r²SCAN run on Ba₄YSn₃O₁₂ (space group Im3̄m) finished: bulk modulus B_0 = 144 GPa
r²SCAN+rVV10 run on Tl₄CeY₃S₈ (space group R3̄m) finished: electron DOS mass m_de = 1.1 m₀, N_C (300 K) = 3e+19 cm^-3, ΔE to next CB (same spin) = 0.03 eV, ΔE from CBM to opposite-spin CBM = 0.02 eV, density of states effective mass of holes = 15 m₀, N_V (300 K) = 1.5e+21 cm^-3
r²SCAN+U shifted to the HSE06 gap run on MgFe₃O(PO₄)₃ (space group P2₁/m) finished: principal refractive index at 589 nm (axis inclined 22° to c) = 1.84, refractive index along the b axis at 589 nm = 1.89, refractive index at 589 nm for light polarized at 33° to a = 1.90
r²SCAN+rVV10 run on Y2AcIn3Te6 (space group C2/m) finished: average Bader volume of Y = 16.9 Å^3, average Bader volume of In = 30.4 Å^3, average Bader volume of Ac = 27.1 Å^3, average Bader volume of Te = 45.0 Å^3
r²SCAN shifted to the HSE06 gap+SOC run on Bi₆ZnO₄(AsO₄)₄ (space group P1) finished: index of refraction at 589 nm along a principal axis tilted 25° from b = 2.16, refractive index at 589 nm for light polarized at 61° to a = 2.19, principal refractive index at 589 nm (axis inclined 27° to c) = 2.21
r²SCAN run on N2H9InP2O8 (space group Fdd2) finished: In quadrupolar coupling magnitude = 78.6 MHz, In NQR frequency ν_NQR (highest line) = 13.1 MHz, zz component of the P electric-field-gradient tensor in its principal axis system = 1.64 ×10²¹ V/m², η of the EFG at P = 0.75
r²SCAN+rVV10 run on C₁₂H₁₂BiCl₃N₂ (space group P1̄) finished: electron band mass = 2.00 m₀
r²SCAN run on Ca2Pd3Al4Si (space group P-4m2) finished: minimum Pd–Al interatomic distance = 2.51 Å, minimum Al–Si interatomic distance = 2.54 Å, minimum Ca–Al interatomic distance = 3.19 Å
r²SCAN run on V₆CrFe₂ (space group P3̄m1) finished: CIELAB lightness = 81, colour parameter a* = 1, CIE b* = 1, CIELAB chroma = 2
r²SCAN+rVV10 run on CuTiPS₅ (space group P1̄) finished: ⟨q_Bader⟩(Cu) = 0.53 e, ⟨q_Bader⟩(Ti) = 1.81 e, ⟨q_Bader⟩(P) = 1.60 e, ⟨q_Bader⟩(S) = -0.79 e
HSE run on Ca2PbI6 (space group R-3m) finished: calculated minimum direct band gap = 3.33 eV, calculated band gap including spin-orbit coupling = 2.38 eV, calculated SOC-corrected minimum direct gap = 2.38 eV
r²SCAN+rVV10 run on LiNO₃·3H₂O (space group Cmcm) finished: band-gap shift per unit pressure = 3.1 meV/GPa, calculated slope of E_g versus the natural logarithm of volume = -0.07 eV, calculated volume deformation potential of the minimum direct band gap = -0.40 eV, bulk modulus −V(∂P/∂V) = 23.2 GPa
r²SCAN run on Mg2InGa (space group P4/mmm) finished: real permittivity ε′ at 633 nm = -8.8, imaginary permittivity ε″ at 633 nm = 28
r²SCAN run on ThPtIn (space group P-62m) finished: G = 47.9 GPa, E = 127 GPa, Poisson's ratio (μ) = 0.33, density ρ = 12.9 g cm⁻³, bulk modulus −V(∂P/∂V) = 122 GPa, A_U = 0.37
r²SCAN+rVV10 run on Ag₂MgGeSe₄ (space group I4̄) finished: elastic stiffness C11 = 66.9 GPa, elastic stiffness C12 = 49.2 GPa, elastic stiffness C13 = 46.7 GPa, elastic stiffness C33 = 58.3 GPa, elastic stiffness C44 = 13.2 GPa, elastic stiffness C66 = 21.4 GPa
r²SCAN run on YAu₂Al₅ (space group Immm) finished: unscreened free-electron (Drude) plasma energy = 4.69 eV, lowest principal unscreened plasma frequency = 4.06 eV, lowest plasmon excitation energy = 15.23 eV, solar absorptance of an opaque sample = 38 %, daylight transmission at 10 nm thickness = 12 %, width of the hyperbolic frequency range = 0.00 eV